Relaxed structures from a DFT study of Cr on Zr's site at the prismatic ⟨a⟩ edge dislocation in Zr (P63/mmc)

They can include metastable forms and reference structures, such as a clean host or a free molecule. Learned potentials proposed many of the starting structures, and made any amorphous part.

The defect in the dipole's cell (CrZr647, net moment 2.8 μB), relaxed in PBEsol with the first 422 atoms held:
648
Lattice="42.8226 0 0 1.4974 33.2304 0 0 0 10.2462" pbc="T T T"
Zr 22.397 1.718 0.001
Zr 19.105 1.843 0.001
Zr 42.098 1.768 0.001
Zr 2.595 1.905 0.001
Zr 5.899 1.98 0.001
Zr 9.207 1.999 0
Zr 12.515 1.992 0
Zr 15.815 1.95 0.001
Zr 27.325 4.314 0.002
Zr 37.131 4.336 0.002
Zr 24.057 4.397 0.002
Zr 40.414 4.427 0.001
Zr 20.778 4.509 0.001
Zr 0.894 4.551 0.001
Zr 17.471 4.646 0.001
Zr 4.231 4.682 0.001
Zr 7.544 4.727 0
Zr 10.853 4.735 0
Zr 14.162 4.714 0.001
Zr 28.981 7.032 0.002
Zr 32.212 7.011 0.002
Zr 35.45 7.041 0.002
Zr 25.745 7.098 0.002
Zr 38.702 7.116 0.001
Zr 22.488 7.199 0.002
Zr 41.988 7.227 0.001
Zr 19.185 7.325 0.002
Zr 2.51 7.369 0
Zr 5.886 7.537 -0.001
Zr 15.815 7.493 0.002
Zr 9.193 7.571 0
Zr 12.492 7.559 0
Zr 27.467 9.833 0.002
Zr 30.615 9.784 0.002
Zr 33.768 9.786 0.002
Zr 36.917 9.84 0.002
Zr 24.33 9.92 0.002
Zr 40.05 9.937 0.001
Zr 21.213 10.041 0.002
Zr 43.151 10.082 0
Zr 18.153 10.219 0.001
Zr 3.355 10.304 0
Zr 6.324 10.525 0
Zr 15.158 10.459 0
Zr 9.267 10.57 -0.001
Zr 12.204 10.558 0.001
Zr 29.077 12.608 0.002
Zr 32.178 12.577 0.002
Zr 35.278 12.61 0.002
Zr 25.98 12.685 0.002
Zr 38.373 12.695 0.002
Zr 22.896 12.801 0.002
Zr 41.447 12.831 0.001
Zr 1.659 13.036 0
Zr 19.847 12.976 0.001
Zr 4.687 13.236 0
Zr 16.818 13.181 0.001
Zr 7.727 13.33 0
Zr 10.751 13.344 0
Zr 13.777 13.309 0.001
Zr 24.507 15.57 0.001
Zr 21.46 15.733 0.001
Zr 42.86 15.772 0.001
Zr 18.414 15.911 0.001
Zr 3.085 15.954 0
Zr 15.351 16.044 0
Zr 6.154 16.076 0
Zr 9.221 16.135 0
Zr 12.281 16.124 0
Zr 23.054 18.491 0.001
Zr 1.485 18.677 0.001
Zr 19.999 18.65 0.001
Zr 4.565 18.797 0
Zr 16.923 18.771 0
Zr 7.654 18.88 0
Zr 10.747 18.906 0
Zr 13.839 18.861 0
Zr 21.606 21.376 0
Zr 2.952 21.513 0.001
Zr 18.519 21.497 0
Zr 6.061 21.604 0
Zr 12.302 21.647 0
Zr 15.416 21.59 0
Zr 9.18 21.653 0
Zr 20.145 24.205 0
Zr 4.434 24.31 0.001
Zr 17.028 24.303 0
Zr 7.579 24.374 0
Zr 10.735 24.395 0
Zr 13.888 24.37 0
Zr 18.805 26.991 0
Zr 5.873 27.066 0.001
Zr 9.109 27.109 0
Zr 12.341 27.111 0
Zr 15.57 27.069 0
Zr 20.538 29.638 0
Zr 4.163 29.723 0.001
Zr 17.263 29.738 0
Zr 7.441 29.791 0
Zr 10.717 29.817 0
Zr 13.992 29.8 0
Zr 22.217 32.285 0.001
Zr 2.478 32.367 0.001
Zr 18.929 32.405 0.001
Zr 5.774 32.464 0.001
Zr 9.064 32.509 0
Zr 12.359 32.514 0
Zr 15.648 32.483 0.001
Zr 20.722 0.927 2.562
Zr 0.959 1.019 2.562
Zr 17.437 1.04 2.562
Zr 4.252 1.104 2.562
Zr 7.548 1.144 2.562
Zr 10.858 1.146 2.562
Zr 14.158 1.115 2.562
Zr 25.674 3.481 2.563
Zr 38.778 3.525 2.563
Zr 22.4 3.577 2.563
Zr 42.074 3.641 2.563
Zr 19.111 3.702 2.562
Zr 2.565 3.772 2.562
Zr 5.868 3.815 2.562
Zr 9.192 3.811 2.562
Zr 12.52 3.81 2.562
Zr 15.829 3.793 2.562
Zr 30.59 6.118 2.563
Zr 33.822 6.127 2.563
Zr 24.126 6.227 2.563
Zr 27.36 6.154 2.563
Zr 37.06 6.177 2.563
Zr 20.871 6.325 2.563
Zr 40.314 6.259 2.563
Zr 0.78 6.364 2.562
Zr 4.149 6.444 2.561
Zr 7.514 6.436 2.561
Zr 10.855 6.436 2.562
Zr 14.204 6.439 2.563
Zr 17.565 6.43 2.563
Zr 32.183 8.837 2.564
Zr 25.886 8.916 2.563
Zr 29.029 8.854 2.564
Zr 35.339 8.866 2.564
Zr 38.481 8.937 2.563
Zr 22.765 9.011 2.563
Zr 41.598 9.038 2.562
Zr 19.672 9.122 2.563
Zr 1.852 9.156 2.561
Zr 7.788 9.242 2.561
Zr 10.742 9.245 2.56
Zr 13.693 9.245 2.559
Zr 4.849 9.253 2.56
Zr 16.643 9.253 2.563
Zr 27.494 11.63 2.563
Zr 30.61 11.58 2.564
Zr 33.733 11.583 2.563
Zr 36.851 11.641 2.563
Zr 24.39 11.719 2.563
Zr 39.957 11.738 2.563
Zr 21.299 11.835 2.563
Zr 43.042 11.869 2.562
Zr 3.256 12.031 2.561
Zr 18.245 11.991 2.562
Zr 6.252 12.135 2.561
Zr 9.245 12.12 2.561
Zr 12.247 12.128 2.562
Zr 15.234 12.129 2.562
Zr 25.983 14.445 2.563
Zr 22.905 14.56 2.562
Zr 41.419 14.58 2.563
Zr 19.847 14.716 2.562
Zr 1.649 14.751 2.562
Zr 4.686 14.91 2.562
Zr 16.806 14.877 2.562
Zr 7.721 14.977 2.562
Zr 10.741 14.984 2.562
Zr 13.764 14.97 2.562
Zr 21.44 17.472 2.562
Zr 18.396 17.64 2.562
Zr 3.083 17.668 2.562
Zr 6.146 17.778 2.561
Zr 9.209 17.829 2.561
Zr 12.265 17.821 2.561
Zr 15.333 17.754 2.562
Zr 20.008 20.408 2.561
Zr 16.929 20.532 2.562
Zr 4.534 20.555 2.562
Zr 7.631 20.631 2.562
Zr 13.832 20.615 2.561
Zr 10.731 20.654 2.562
Zr 18.584 23.295 2.561
Zr 6 23.404 2.562
Zr 12.303 23.443 2.561
Zr 15.45 23.387 2.561
Zr 9.15 23.45 2.561
Zr 20.449 26.014 2.561
Zr 4.234 26.131 2.562
Zr 17.187 26.119 2.561
Zr 7.483 26.199 2.562
Zr 10.718 26.221 2.562
Zr 13.95 26.192 2.561
Zr 18.88 28.819 2.561
Zr 5.808 28.908 2.562
Zr 15.611 28.906 2.561
Zr 9.079 28.956 2.562
Zr 12.346 28.957 2.561
Zr 20.542 31.496 2.562
Zr 4.143 31.59 2.562
Zr 17.265 31.596 2.562
Zr 7.425 31.656 2.562
Zr 10.708 31.683 2.562
Zr 13.991 31.662 2.562
Zr 22.397 1.718 5.124
Zr 19.105 1.843 5.124
Zr 42.098 1.768 5.124
Zr 2.595 1.905 5.124
Zr 5.899 1.98 5.124
Zr 9.207 1.999 5.123
Zr 12.515 1.992 5.123
Zr 15.815 1.95 5.124
Zr 27.325 4.314 5.125
Zr 37.131 4.336 5.125
Zr 24.057 4.397 5.125
Zr 40.414 4.427 5.124
Zr 20.778 4.509 5.124
Zr 0.894 4.551 5.124
Zr 17.471 4.646 5.124
Zr 4.231 4.682 5.124
Zr 7.544 4.728 5.123
Zr 10.853 4.735 5.123
Zr 14.162 4.714 5.124
Zr 28.981 7.032 5.125
Zr 32.212 7.011 5.125
Zr 35.45 7.041 5.125
Zr 25.745 7.098 5.125
Zr 38.702 7.116 5.125
Zr 22.489 7.199 5.125
Zr 41.988 7.227 5.124
Zr 19.185 7.325 5.125
Zr 2.51 7.369 5.123
Zr 5.886 7.537 5.122
Zr 15.815 7.493 5.125
Zr 9.193 7.571 5.123
Zr 12.492 7.559 5.123
Zr 27.467 9.833 5.125
Zr 30.615 9.784 5.125
Zr 33.768 9.786 5.125
Zr 36.917 9.84 5.125
Zr 24.33 9.92 5.125
Zr 40.05 9.937 5.124
Zr 21.213 10.041 5.125
Zr 43.151 10.082 5.123
Zr 18.153 10.219 5.124
Zr 3.355 10.304 5.123
Zr 6.324 10.525 5.123
Zr 15.158 10.459 5.123
Zr 9.267 10.57 5.123
Zr 12.204 10.558 5.124
Zr 29.077 12.608 5.125
Zr 32.178 12.577 5.125
Zr 35.278 12.609 5.125
Zr 25.98 12.685 5.125
Zr 38.373 12.694 5.125
Zr 22.896 12.801 5.125
Zr 41.447 12.831 5.124
Zr 1.659 13.036 5.123
Zr 19.847 12.975 5.125
Zr 4.687 13.236 5.123
Zr 16.818 13.181 5.124
Zr 7.727 13.33 5.123
Zr 10.75 13.344 5.123
Zr 13.776 13.309 5.124
Zr 24.507 15.57 5.124
Zr 21.46 15.733 5.124
Zr 42.86 15.772 5.124
Zr 18.414 15.911 5.124
Zr 3.085 15.954 5.123
Zr 15.351 16.044 5.124
Zr 6.154 16.076 5.123
Zr 9.221 16.135 5.123
Zr 12.281 16.124 5.123
Zr 23.054 18.491 5.124
Zr 1.485 18.677 5.124
Zr 19.999 18.65 5.124
Zr 4.565 18.797 5.123
Zr 16.923 18.771 5.124
Zr 7.654 18.88 5.123
Zr 10.747 18.906 5.123
Zr 13.839 18.861 5.123
Zr 21.606 21.376 5.123
Zr 2.952 21.513 5.124
Zr 18.519 21.497 5.123
Zr 6.061 21.604 5.123
Zr 12.302 21.647 5.123
Zr 15.416 21.59 5.123
Zr 9.18 21.653 5.123
Zr 20.145 24.205 5.123
Zr 4.434 24.31 5.124
Zr 17.028 24.303 5.123
Zr 7.579 24.374 5.123
Zr 10.735 24.395 5.123
Zr 13.888 24.37 5.123
Zr 18.805 26.991 5.123
Zr 5.873 27.066 5.124
Zr 9.109 27.109 5.123
Zr 12.341 27.111 5.123
Zr 15.57 27.069 5.123
Zr 20.538 29.638 5.123
Zr 4.163 29.723 5.124
Zr 17.263 29.738 5.123
Zr 7.441 29.791 5.123
Zr 10.717 29.817 5.123
Zr 13.992 29.8 5.123
Zr 22.217 32.285 5.124
Zr 2.478 32.367 5.124
Zr 18.929 32.405 5.124
Zr 5.774 32.464 5.124
Zr 9.064 32.509 5.124
Zr 12.359 32.514 5.123
Zr 15.648 32.483 5.124
Zr 20.722 0.927 7.685
Zr 0.959 1.019 7.685
Zr 17.437 1.04 7.685
Zr 4.252 1.104 7.685
Zr 7.547 1.144 7.685
Zr 10.857 1.146 7.685
Zr 14.158 1.115 7.685
Zr 25.674 3.481 7.686
Zr 38.778 3.526 7.686
Zr 22.4 3.577 7.686
Zr 42.074 3.641 7.686
Zr 19.111 3.702 7.685
Zr 2.565 3.772 7.686
Zr 5.868 3.815 7.685
Zr 9.192 3.811 7.685
Zr 12.52 3.81 7.685
Zr 15.829 3.793 7.685
Zr 30.59 6.118 7.686
Zr 33.822 6.127 7.686
Zr 24.126 6.227 7.686
Zr 27.36 6.154 7.686
Zr 37.06 6.177 7.686
Zr 20.871 6.325 7.686
Zr 40.314 6.259 7.686
Zr 0.78 6.364 7.685
Zr 4.149 6.444 7.684
Zr 7.513 6.436 7.684
Zr 10.855 6.436 7.685
Zr 14.203 6.439 7.686
Zr 17.565 6.43 7.686
Zr 32.183 8.837 7.687
Zr 25.886 8.916 7.686
Zr 29.029 8.854 7.687
Zr 35.339 8.866 7.687
Zr 38.481 8.937 7.686
Zr 22.765 9.011 7.686
Zr 41.598 9.038 7.685
Zr 19.672 9.122 7.686
Zr 1.852 9.156 7.684
Zr 7.788 9.242 7.684
Zr 10.742 9.245 7.683
Zr 13.693 9.245 7.682
Zr 4.849 9.253 7.683
Zr 16.643 9.253 7.686
Zr 27.495 11.63 7.686
Zr 30.61 11.58 7.687
Zr 33.733 11.583 7.687
Zr 36.851 11.641 7.686
Zr 24.39 11.719 7.686
Zr 39.957 11.738 7.686
Zr 21.299 11.835 7.686
Zr 43.042 11.869 7.685
Zr 3.256 12.031 7.684
Zr 18.245 11.991 7.685
Zr 6.252 12.135 7.684
Zr 9.245 12.12 7.684
Zr 12.247 12.129 7.685
Zr 15.234 12.129 7.685
Zr 25.983 14.445 7.686
Zr 22.905 14.56 7.686
Zr 41.419 14.58 7.686
Zr 19.847 14.716 7.685
Zr 1.649 14.751 7.685
Zr 4.686 14.91 7.685
Zr 16.806 14.877 7.685
Zr 7.721 14.977 7.685
Zr 10.741 14.984 7.685
Zr 13.764 14.969 7.685
Zr 21.44 17.472 7.685
Zr 18.396 17.64 7.685
Zr 3.083 17.668 7.685
Zr 6.146 17.778 7.684
Zr 9.209 17.829 7.684
Zr 12.265 17.821 7.684
Zr 15.333 17.754 7.685
Zr 20.008 20.408 7.684
Zr 16.929 20.532 7.684
Zr 4.534 20.555 7.685
Zr 7.631 20.631 7.685
Zr 13.832 20.615 7.684
Zr 10.731 20.654 7.685
Zr 18.584 23.295 7.684
Zr 6 23.404 7.685
Zr 12.303 23.443 7.684
Zr 15.45 23.387 7.684
Zr 9.15 23.45 7.684
Zr 20.449 26.014 7.684
Zr 4.234 26.131 7.685
Zr 17.187 26.119 7.684
Zr 7.483 26.199 7.685
Zr 10.719 26.221 7.684
Zr 13.95 26.192 7.684
Zr 18.88 28.819 7.685
Zr 5.808 28.908 7.685
Zr 15.611 28.906 7.684
Zr 9.079 28.956 7.684
Zr 12.346 28.957 7.685
Zr 20.542 31.496 7.685
Zr 4.143 31.59 7.685
Zr 17.265 31.596 7.685
Zr 7.425 31.656 7.685
Zr 10.708 31.683 7.685
Zr 13.991 31.662 7.685
Zr 25.676 1.618 0.002
Zr 28.948 1.564 0.001
Zr 32.232 1.555 0
Zr 35.518 1.588 0.002
Zr 38.799 1.659 0.002
Zr 30.589 4.273 0.002
Zr 33.858 4.281 0.001
Zr 30.643 15.412 0.002
Zr 33.694 15.408 0.001
Zr 27.571 15.46 0.002
Zr 36.752 15.477 0.002
Zr 39.818 15.59 0.001
Zr 29.131 18.245 0.003
Zr 26.092 18.331 -0.001
Zr 32.166 18.264 0.004
Zr 35.162 18.277 0.003
Zr 38.21 18.343 0.004
Zr 41.248 18.514 0
Zr 24.654 21.22 0.002
Zr 39.63 21.231 -0.001
Zr 42.68 21.391 0.002
Zr 26.249 23.972 0
Zr 29.185 23.977 0.011
Zr 35.071 24.049 0.033
Zr 38.002 23.981 0.004
Zr 23.231 24.095 0.001
Zr 41.026 24.101 0.002
Zr 1.304 24.212 0.002
Zr 25.412 26.789 0.001
Zr 28.81 26.782 0.005
Zr 35.451 26.824 -0.001
Zr 38.802 26.78 0.006
Zr 22.073 26.893 0
Zr 42.165 26.883 0.002
Zr 2.624 26.987 0.001
Zr 27.136 29.418 0.006
Zr 30.457 29.408 0.001
Zr 37.081 29.423 0.009
Zr 23.838 29.505 0.002
Zr 40.375 29.469 0.005
Zr 43.693 29.611 0.001
Zr 28.796 32.098 0
Zr 32.092 32.091 0.004
Zr 38.692 32.142 0.002
Zr 25.51 32.169 0.002
Zr 41.982 32.229 0.003
Zr 33.643 21.194 0.059
Zr 32.185 26.783 0.051
Zr 27.298 0.731 2.562
Zr 30.585 0.718 2.563
Zr 33.875 0.729 2.563
Zr 24.013 0.807 2.562
Zr 37.163 0.777 2.563
Zr 40.462 0.881 2.563
Zr 28.943 3.425 2.563
Zr 32.221 3.417 2.563
Zr 35.497 3.449 2.563
Zr 32.161 14.325 2.564
Zr 29.071 14.364 2.563
Zr 35.252 14.364 2.564
Zr 38.338 14.46 2.564
Zr 30.627 17.113 2.563
Zr 33.68 17.101 2.563
Zr 27.553 17.168 2.563
Zr 36.74 17.19 2.563
Zr 24.486 17.294 2.562
Zr 39.811 17.31 2.563
Zr 42.858 17.497 2.562
Zr 29.12 19.904 2.562
Zr 32.144 19.912 2.562
Zr 35.154 19.933 2.562
Zr 26.078 20.016 2.562
Zr 38.2 20.034 2.563
Zr 23.052 20.226 2.561
Zr 41.224 20.241 2.563
Zr 1.449 20.432 2.563
Zr 30.669 22.608 2.562
Zr 27.72 22.724 2.563
Zr 36.507 22.693 2.564
Zr 24.745 22.985 2.562
Zr 33.559 22.989 2.564
Zr 39.498 22.975 2.564
Zr 21.696 23.17 2.561
Zr 42.556 23.183 2.563
Zr 2.856 23.314 2.563
Zr 30.544 25.595 2.562
Zr 27.175 25.707 2.561
Zr 36.998 25.654 2.563
Cr 33.821 25.799 2.562
Zr 23.776 25.891 2.561
Zr 40.439 25.89 2.563
Zr 43.779 26.026 2.563
Zr 28.829 28.491 2.562
Zr 32.138 28.49 2.563
Zr 35.362 28.482 2.562
Zr 38.687 28.541 2.563
Zr 25.489 28.565 2.562
Zr 22.163 28.705 2.562
Zr 42.048 28.703 2.563
Zr 2.527 28.823 2.562
Zr 30.446 31.222 2.563
Zr 33.746 31.229 2.563
Zr 27.143 31.262 2.563
Zr 37.03 31.251 2.562
Zr 40.336 31.336 2.562
Zr 23.84 31.367 2.562
Zr 43.667 31.484 2.562
Zr 25.676 1.618 5.123
Zr 28.948 1.564 5.125
Zr 32.232 1.555 5.126
Zr 35.517 1.588 5.125
Zr 38.799 1.659 5.124
Zr 30.589 4.273 5.125
Zr 33.858 4.281 5.125
Zr 30.642 15.412 5.125
Zr 33.693 15.408 5.126
Zr 27.571 15.46 5.125
Zr 36.752 15.477 5.125
Zr 39.818 15.589 5.125
Zr 29.131 18.245 5.122
Zr 26.092 18.331 5.126
Zr 32.165 18.263 5.12
Zr 35.162 18.277 5.123
Zr 38.21 18.343 5.122
Zr 41.248 18.514 5.125
Zr 27.658 21.089 5.129
Zr 30.641 21.08 5.137
Zr 36.629 21.096 5.135
Zr 24.654 21.22 5.122
Zr 33.643 21.192 5.066
Zr 39.63 21.232 5.129
Zr 42.68 21.391 5.125
Zr 26.249 23.972 5.124
Zr 29.185 23.977 5.117
Zr 35.072 24.046 5.103
Zr 38.003 23.981 5.124
Zr 23.231 24.095 5.123
Zr 41.026 24.1 5.126
Zr 1.304 24.212 5.124
Zr 25.412 26.789 5.122
Zr 28.812 26.781 5.118
Zr 32.186 26.782 5.074
Zr 35.451 26.823 5.125
Zr 38.802 26.781 5.12
Zr 22.073 26.893 5.123
Zr 42.165 26.883 5.124
Zr 2.624 26.987 5.124
Zr 27.136 29.418 5.119
Zr 30.457 29.408 5.124
Zr 33.767 29.429 5.137
Zr 37.08 29.423 5.116
Zr 23.838 29.505 5.122
Zr 40.374 29.469 5.12
Zr 43.693 29.612 5.124
Zr 28.796 32.098 5.126
Zr 32.092 32.091 5.121
Zr 35.4 32.103 5.128
Zr 38.692 32.141 5.123
Zr 25.51 32.169 5.123
Zr 41.982 32.229 5.122
Zr 32.099 23.987 5.168
Zr 27.292 0.734 7.686
Zr 30.578 0.716 7.686
Zr 33.879 0.734 7.686
Zr 24.01 0.809 7.685
Zr 37.169 0.781 7.686
Zr 40.465 0.884 7.686
Zr 28.943 3.426 7.686
Zr 32.218 3.418 7.686
Zr 35.498 3.451 7.686
Zr 32.159 14.325 7.687
Zr 29.07 14.363 7.686
Zr 35.255 14.364 7.687
Zr 38.339 14.459 7.687
Zr 30.625 17.107 7.686
Zr 33.679 17.104 7.686
Zr 27.554 17.168 7.686
Zr 36.742 17.186 7.686
Zr 24.486 17.294 7.685
Zr 39.81 17.311 7.686
Zr 42.858 17.497 7.686
Zr 29.12 19.902 7.685
Zr 32.162 19.891 7.685
Zr 35.142 19.931 7.686
Zr 26.074 20.021 7.685
Zr 38.196 20.027 7.686
Zr 23.051 20.227 7.684
Zr 41.228 20.243 7.686
Zr 1.451 20.432 7.686
Zr 27.717 22.744 7.686
Zr 30.661 22.652 7.686
Zr 33.596 22.671 7.684
Zr 36.527 22.741 7.687
Zr 24.74 22.982 7.685
Zr 39.513 22.984 7.687
Zr 21.694 23.17 7.684
Zr 42.562 23.185 7.686
Zr 2.858 23.314 7.686
Zr 27.155 25.722 7.684
Zr 30.487 25.671 7.686
Zr 33.772 25.7 7.686
Zr 37.052 25.717 7.686
Zr 23.773 25.891 7.684
Zr 40.45 25.898 7.686
Zr 43.782 26.028 7.686
Zr 28.784 28.511 7.686
Zr 32.091 28.468 7.686
Zr 35.419 28.525 7.686
Zr 25.474 28.573 7.685
Zr 38.713 28.562 7.686
Zr 22.161 28.706 7.685
Zr 42.053 28.707 7.686
Zr 2.529 28.824 7.685
Zr 30.438 31.225 7.686
Zr 33.733 31.243 7.686
Zr 27.128 31.266 7.686
Zr 37.049 31.262 7.686
Zr 40.349 31.343 7.686
Zr 23.834 31.37 7.685
Zr 43.67 31.486 7.685
Zr 27.658 21.089 10.243
Zr 30.641 21.078 10.234
Zr 36.629 21.095 10.239
Zr 32.099 23.987 10.212
Zr 33.766 29.429 10.235
Zr 35.4 32.102 10.244
